Compound, Symmetry, System, Theory, Result
AgScInAl, Pmmm, -, r2SCAN, lattice constant a 4.250 Å; lattice constant b 4.251 Å; lattice constant c 4.285 Å; density 6.320 g/cm³; mean distance to the nearest neighbour 3.005 Å; shortest distance from Ag to its first shell of neighbours 3.005 Å
CoNiCu₄Al₄, "Cm, #8", uniaxial [001] strain of -0.5%, PET-OMat-S (machine-learned potential), "energy relative to the unstrained cell 0.102 meV/atom; uniaxial stress, positive in tension -0.497 GPa"
Sn3VS2Se6, P3m1, -, r2SCAN+rVV10, net moment 0.09 μB per atom
Cr₂Mn₃Al, "P4/mmm, #123", at 10 gigapascals, LDA, density of states within about 0.2 eV of the Fermi level 0.697 states/eV per atom